amorphous Si3N4 with surface densities of 4.3 NH2 and 4.3 NH per nm², reaction N-H* + Ru(EtCp)2 → N-Ru(EtCp)* + EtCpH (Ru(EtCp)2 = bis(ethylcyclopentadienyl)ruthenium) at a full inhibitor layer of acetylacetone (enol) (bound by Hacac + NH2* → C5H7O2* + NH3; 3.4 per nm²), less one molecule per cell,, 1.16 nm² cell, gas at 10 Pa by transition-state theory on HSE06-D3(BJ)//r²SCAN+rVV10 (remark: not checked against measurements; its edge-sharing tetrahedra may be unusually reactive; one patch of a glass that a learned potential made; the slab has a lower form; with estimated vibrations) -> log10 of the net turnover frequency in s⁻¹ at 150 °C, neglecting competing reactions -34.9, log10 of the net turnover frequency in s⁻¹ at 250 °C, neglecting competing reactions -28.5, log10 of the net turnover frequency in s⁻¹ at 350 °C, neglecting competing reactions -24.1